Formula & System & Method & Remark & Result \\
\hline
bare zinc-blende ZnS(110) & etch step CCl4(g) → CCl3 (near the surface, with no covalent bond to it) + Cl (on 1 Zn), where the CCl3 is held as a cation (CCl4 breaking its C-Cl bond), 1.22 nm² cell & rev-vdW-DF2//r2SCAN+rVV10 & not checked against measurements & pre-reaction adsorption energy, negative for a bound state -0.41 eV; ΔE from the separated reactants to the product 0.45 eV \\
bare Ru(0001) & band of the antisymmetric N-C stretch of CH3 bonded to N (mixed with the rock of CH3 bonded to N; one mode per cell) at the reacting site before the step NMe2* → NMe* + CH3* (earlier: NMe2 is adsorbed alone), 1.0 nm² cell & PBEsol & such values missed their lab check in r2SCAN+rVV10 & ω$_{harm}$ 1127 cm^-1 \\
gaseous GaMe2(AsH3) & name: (arsine)dimethylgallium & G0W0@ωB97X-D3(BJ)//ωB97X-D3(BJ) & not checked against measurements & binding energy of the occupied level numbered 1 from the HOMO, degenerate sets counted once 6.3 eV; binding energy of the occupied level numbered 2 from the HOMO, degenerate sets counted once 9.2 eV; binding energy of the occupied level numbered 3 from the HOMO, degenerate sets counted once 9.6 eV; binding energy of the occupied level numbered 4 from the HOMO, degenerate sets counted once 10.3 eV; binding energy of the occupied level numbered 5 from the HOMO, degenerate sets counted once 10.5 eV; binding energy of the occupied level numbered 6 from the HOMO, degenerate sets counted once 13.3 eV \\
SiHCl2 adsorbed on Ru/Si-terminated CsCl-type RuSi(110) precovered with 2.1 tmm per nm² & 0.97 nm² cell, tmm: trimethylenemethane & rev-vdW-DF2 & - & sum of net atomic Bader charges over the adsorbate -0.16 e; adsorption-induced work function change 0.34 eV; maximum harmonic vibrational wavenumber of the adsorbate 2114 cm^-1 \\